Simulation summary

Calculations on the band of the symmetric N-H stretch of weakly hydrogen-bonded NH2 bonded to Al (3 modes per cell) at the reacting site after the step N-H* + HfCl4 → N-HfCl3* + HCl on AlN(10-10) slab with a single H adsorbed on every top-layer N and a single NH2 on every top-layer Al (A_cell = 0.9 nm²) with rev-vdW-DF2 (remark: the product may have lower forms) yield a harmonic wavenumber (intensity-weighted mean) of 3367 cm-1.

Calculations on a substitutional O atom (O_Ge) in Ge (at the measured lattice, charge 0, C2v symmetry, local vibrational mode: the highest of 2, an asymmetric Ge-O-Ge stretch) with DFT-r2SCAN (remark: a nearby empty level may soften the modes too much) yield a harmonic wavenumber of 628 cm-1, a harmonic wavenumber (64-site cell, one k-point) of 606 cm-1 and a harmonic wavenumber (¹⁸O in place of ¹⁶O at the defect's O) of 596 cm-1.